At the r²SCAN's harmonic phonons level, sodium lanthanum oxide (Na₃LaO₃) in Pm3̄m shows a zero-point shift of the gap at a fixed lattice, with r2SCAN's phonons of -390 meV and a shift of the gap at 300 K at a fixed lattice, with r2SCAN's phonons of -427 meV.

According to r²SCAN's harmonic phonons, cubic lead fluoride has a zero-point shift of the gap at a fixed lattice, with r2SCAN's phonons of -835 meV and a shift of the gap at 300 K at a fixed lattice, with r2SCAN's phonons of -1250 meV.